First-principles data

monoclinic HfO2(-111) chlorinated to 2.3 Cl/nm² at terminal sites and 6.9 Cl/nm² at bridging sites, tetrakis(tert-butoxo)hafnium adsorbed, 1.31 nm² cell, gas at 10 Pa
functional: transition-state theory on rev-vdW-DF2//r2SCAN+rVV10
remark: not checked against measurements; includes the strain of a crowded layer
common logarithm of the fraction of sites occupied by the intact molecule at equilibrium at 250 °C, disregarding reactions: -7.7